{"formula": "Al₃TiRh₄", "sg": "No. 123", "xc": "PET-OMat-S (machine-learned potential)", "B0 [GPa]": 189}
{"formula": "K3SbTe4", "sg": "I-43m", "xc": "DFT-PBEsol", "B0 [GPa]": 13}